Computed values

YTaO4 in P21 (+3.38% shear, axes [001] and [010]) was studied in GGA-PBEsol, where its average nearest-neighbor distance equals 2.034 Å, its minimum first-shell coordination distance d_min of Ta equals 1.968 Å and its longest center-to-vertex distance in the Ta coordination polyhedron equals 2.193 Å.
Within r²SCAN, ZrHfCN in Cm (in the unit cell of TiHfCN) is found to have an average nearest-neighbor distance of 2.201 Å and an average distance from the Zr site to its 6 nearest neighbors of 2.231 Å.
A 2D sheet of TiSnSe4 (in-plane strain: +1%, biaxial) was studied in GGA-PBEsol, where its average nearest-neighbor distance equals 2.590 Å, its geometric thickness (center to center of the outermost atoms) equals 3.116 Å, its minimum first-shell coordination distance d_min of Sn equals 2.693 Å and its longest center-to-vertex distance in the Sn coordination polyhedron equals 2.747 Å.
Within GGA-PBEsol, CrReO6 in P4mm (in the unit cell of CrMoO6) is found to have an average nearest-neighbor distance of 1.730 Å and an average distance from the Re site to its 5 nearest neighbors of 1.825 Å.
FePtPd in P3m1 (on the lattice of FePtNi) was studied in GGA-PBE, where its average nearest-neighbor distance equals 2.545 Å and its average distance from the Pd site to its 12 nearest neighbors equals 2.664 Å.
RhCo in P-3m1 (+1% axial strain along [11-20] at fixed cross-section) was studied in GGA-PBE, where its average nearest-neighbor distance equals 2.527 Å, its minimum first-shell coordination distance d_min of Rh equals 2.590 Å and its longest center-to-vertex distance in the Rh coordination polyhedron equals 2.767 Å.
Mg2Sn3S4Se in Imm2 (on the lattice of Mg2Pb3S4Se) was studied in GGA-PBEsol, where its average nearest-neighbor distance equals 2.728 Å and its average distance from the Sn site to its 6 nearest neighbors equals 2.912 Å.
Within GGA-PBEsol, a 2D sheet of ZrPtS2Se2 is found to have an average nearest-neighbor distance of 2.466 Å, a geometric thickness (center to center of the outermost atoms) of 3.170 Å, a unit-cell edge length a of 3.642 Å, a lattice constant b of 6.002 Å and an average distance from the Pt site to its 6 nearest neighbors of 2.478 Å.
Within GGA-PBEsol, Pt2Pd3Ge2Si3 in P3m1 (in the unit cell of Pt2Ni3Ge2Si3) is found to have an average nearest-neighbor distance of 2.405 Å and an average distance from the Pd site to its first coordination shell of 2.507 Å.
A 2D sheet of TiSSe (in the unit cell of SnSSe) was studied in GGA-PBEsol, where its average nearest-neighbor distance equals 2.509 Å, its geometric thickness (center to center of the outermost atoms) equals 2.690 Å and its average distance from the Ti site to its 6 nearest neighbors equals 2.538 Å.
InGaO3 in R32 ((11-20) plane strained biaxially by -1.5%, remaining dimensions unchanged) was studied in GGA-PBE, where its average nearest-neighbor distance equals 2.032 Å, its minimum first-shell coordination distance d_min of Ga equals 1.976 Å and its longest center-to-vertex distance in the Ga coordination polyhedron equals 2.088 Å.
Ge3Sn in P-3m1 ((0001) plane strained biaxially by +1.6%, remaining dimensions unchanged) was studied in GGA-PBEsol, where its average nearest-neighbor distance equals 2.520 Å, its minimum first-shell coordination distance d_min of Sn equals 2.618 Å and its longest center-to-vertex distance in the Sn coordination polyhedron equals 2.828 Å.
Within r²SCAN, Ga in I-43d ((111) plane strained biaxially by +1%, remaining dimensions unchanged) is found to have an average nearest-neighbor distance of 2.805 Å, a minimum first-shell coordination distance d_min of Ga of 2.805 Å and a longest center-to-vertex distance in the Ga coordination polyhedron of 2.824 Å.
Within GGA-PBE, GaAl in R-3m (+1.5% shear, axes [1-100] and [0001]) is found to have an average nearest-neighbor distance of 2.914 Å, a minimum first-shell coordination distance d_min of Al of 2.914 Å and a longest center-to-vertex distance in the Al coordination polyhedron of 2.950 Å.
Within GGA-PBEsol, Ir2Co3Ni in C2/m (+2.4% axial strain along [001] at fixed cross-section) is found to have an average nearest-neighbor distance of 2.533 Å, a minimum first-shell coordination distance d_min of Ir of 2.540 Å and a longest center-to-vertex distance in the Ir coordination polyhedron of 2.685 Å.
BaHf3O6 in P4/mmm (in the unit cell of BaTi3O6) was studied in GGA-PBEsol, where its average nearest-neighbor distance equals 2.075 Å and its average distance from the Hf site to its first coordination shell equals 2.272 Å.
WNbP2Br2 in P-6m2 ((0001) plane strained biaxially by +1.6%, remaining dimensions unchanged) was studied in rev-vdW-DF2, where its average nearest-neighbor distance equals 2.568 Å, its minimum first-shell coordination distance d_min of Br equals 2.674 Å and its longest center-to-vertex distance in the Br coordination polyhedron equals 2.674 Å.
SrZrZn4Sb4 in P2/m ((001) plane strained biaxially by +3%, remaining dimensions unchanged) was studied in GGA-PBEsol, where its average nearest-neighbor distance equals 2.795 Å, its minimum first-shell coordination distance d_min of Sb equals 2.679 Å and its longest center-to-vertex distance in the Sb coordination polyhedron equals 3.226 Å.
CoNiIn2 in P4/mmm ((100) plane strained biaxially by +2%, remaining dimensions unchanged) was studied in DFT-LDA, where its average nearest-neighbor distance equals 2.680 Å, its minimum first-shell coordination distance d_min of Co equals 2.676 Å and its longest center-to-vertex distance in the Co coordination polyhedron equals 2.676 Å.
rock-salt LaAs in Fm-3m (-1.5% biaxial strain in the (110) plane, other dimensions held) was studied in GGA-PBE, where its average nearest-neighbor distance equals 3.051 Å, its minimum first-shell coordination distance d_min of La equals 3.051 Å and its longest center-to-vertex distance in the La coordination polyhedron equals 3.074 Å.
SrHF in F-43m (in the unit cell of BaHF) was studied in GGA-PBEsol, where its average nearest-neighbor distance equals 2.680 Å and its average distance from the Sr site to its 8 nearest neighbors equals 2.680 Å.
Within GGA-PBEsol, AlBNAs in R3m ((10-10) plane strained biaxially by -2.25%, remaining dimensions unchanged) is found to have an average nearest-neighbor distance of 1.767 Å, a minimum first-shell coordination distance d_min of B of 1.566 Å and a longest center-to-vertex distance in the B coordination polyhedron of 1.566 Å.
In in I41/amd was studied in GGA-PBE, where its average nearest-neighbor distance equals 3.115 Å, its unit-cell edge length a equals 6.027 Å, its c equals 3.162 Å and its average distance from the In site to its 6 nearest neighbors equals 3.131 Å.
Ru2CTe in Pmn21 ((001) plane strained biaxially by +1.6%, remaining dimensions unchanged) was studied in GGA-PBE, where its average nearest-neighbor distance equals 2.170 Å, its minimum first-shell coordination distance d_min of Te equals 2.680 Å and its longest center-to-vertex distance in the Te coordination polyhedron equals 3.093 Å.